tetragonal Ca₃BeN₂O in P4/mmm | DFT (PBEsol) (remark: without LO-TO splitting) | highest zone-center phonon 1229 cm-1
tetragonal AgSc₃As₂Se₂ in P4̄m2 | r2SCAN meta-GGA | lowest optical phonon at the zone centre (negative if imaginary) 25.89 cm⁻¹ | mean electronic relative permittivity 7.072 | long-wavelength refractive index (mean over directions) 2.659
wurtzite MgTe, +1.5% biaxial (0001) strain at constant perpendicular cell length | DFT (PBEsol) | calculated smallest direct gap 2.204 eV [observed: unstrained MgTe (β, wurtzite, P63mc): band gap = 3.49 eV (direct)]
cubic LaCu₅ in F4̄3m | SOGGA | density of states within about 0.2 eV of the Fermi level 0.478 states/eV per atom | shear modulus (Hill average) 36.79 GPa | Young's modulus (Hill average) 99.91 GPa | elastic constant C11 167.4 GPa | elastic constant C12 92.04 GPa | elastic constant C44 36.21 GPa
monoclinic HgTl₂SnI₄ in C2/m | r2SCAN+SOC | formation energy -0.63 eV/atom
rhombohedral SrAuNiZn in R3m | HISS+SOC | density of states within about 0.2 eV of the Fermi level 0.422 states/eV per atom | mean Fermi velocity 6.419 10⁵ m/s
rhombohedral Zn₇Se₆Te in R3m | DFT (PBEsol) | electron effective mass 0.08 m_e
cubic NaYOsH₆ in F4̄3m, at a pressure of 4 GPa | DFT-LDA | mean electronic relative permittivity 5.521 | long-wavelength refractive index (mean over directions) 2.350 | birefringence (extraordinary less ordinary index) 0.000
rhombohedral SnSb₂Te₄ in R3̄m | HSE06 hybrid DFT | calculated band gap 0.53 eV
cubic ZrAgGa in F4̄3m | PET-OMat-S (machine-learned potential) (remark: without LO-TO splitting) | highest zone-center phonon 199 cm-1
CdZn2SeTe2 in P2, +2.4% uniaxial strain along [010] | DFT (PBEsol) | volume 25.2 Å³/atom
monoclinic Au₂CrInO₄ in C2/m | PET-OMat-S (machine-learned potential) (remark: not the ground state) | volume 14.0 Å³/atom
VWSe2Te2 in P-6m2 | HSE06 hybrid DFT | calculated band gap 0.53 eV
orthorhombic BaPb₃S₄ in Cmmm | HSE06 hybrid DFT | calculated smallest direct gap 1.364 eV
tetragonal Ta₂Rh₂In in I4/mmm | BEEF-vdW | density of states within about 0.2 eV of the Fermi level 0.725 states/eV per atom
TaWSe3S in Pm, +1.5% biaxial strain in the (001) plane, other dimensions held | rVV10 (remark: without LO-TO splitting) | highest zone-center phonon 336 cm-1
tetragonal SbSO in I4/mmm, -1% uniaxial deformation along [110] | PET-MAD-S 1.6 (machine-learned potential) | lowest optical phonon at the zone centre (negative if imaginary) -58.53 cm⁻¹
rhombohedral IrGe in R3̄m | PET-OMAD-S (machine-learned potential) | shear modulus (Hill average) 23.35 GPa | Young's modulus (Hill average) 67.15 GPa | elastic constant C11 237.2 GPa | elastic constant C12 195.4 GPa | elastic constant C13 138.9 GPa | elastic constant C33 223.3 GPa
Rh3Zn in P63/mmc, on the lattice of Cu3Zn | r2SCAN meta-GGA | resistivity from phonons at 300 K (in the basal plane) 15.11 μΩ cm | resistivity from phonons at 300 K (along c) 29.55 μΩ cm | electron-phonon coupling constant λ 0.374 | electrons' mean free path at 300 K 5.705 nm
PbCaS2 in R-3m | DFT (PBEsol) | electron effective mass 0.26 m_e
tetragonal Ta₃RuCd₂ in P4/mmm | DFT-LDA | volume 17.1 Å³/atom
orthorhombic Ti₂Nb₂SeS in Imma | BEEF-vdW | volume 18.7 Å³/atom
rhombohedral In₇PAs₆ in R3m, at a pressure of 2 GPa | r2SCAN meta-GGA | lattice constant a 4.254 Å | lattice constant c 72.94 Å | density 5.596 g/cm³ | mean distance to the nearest neighbour 2.598 Å | shortest distance from As to its first shell of neighbours 2.610 Å | longest distance from As to its first shell of neighbours 2.618 Å
monoclinic HgZn₂Se₃ in Cc | BEEF-vdW | electron effective mass 0.03 m_e
tetragonal Sc₂PdAu₃ in P4mm | OFR2 | formation energy -0.85 eV/atom
tetragonal Cu₂AgAlS₄ in I4̄2m | r2SCAN meta-GGA | formation energy -0.56 eV/atom
Zn9Li in P4/mmm | HSE06 hybrid DFT | density of states within about 0.2 eV of the Fermi level 0.265 states/eV per atom
monoclinic Al₂SiGeTe₆ in Cm | DFT-LDA | volume 28.4 Å³/atom
monoclinic LuBiO₄ in C2/c, lattice parameters set to ScBiO₄ values | HSE06 hybrid DFT | mean distance to the nearest neighbour 2.032 Å | mean distance from the Lu site to its 6 nearest neighbours 2.244 Å
Ti4GeSiC2 in P-6m2 | PET-OMat-S (machine-learned potential) | elastic constant C44 127.1 GPa | Poisson's ratio (Hill average) 0.217 | longitudinal speed of sound in a polycrystal 7.896 km/s | transverse speed of sound in a polycrystal 4.745 km/s | elastic Debye temperature 661.0 K
CdZrZnSn in Pmmm | PET-MAD-S 1.6 (machine-learned potential) | lowest optical phonon at the zone centre (negative if imaginary) 92.31 cm⁻¹
trigonal GeSi₂ in P3̄m1, at a pressure of 2 GPa | PET-OMat-S (machine-learned potential) | volume 20.9 Å³/atom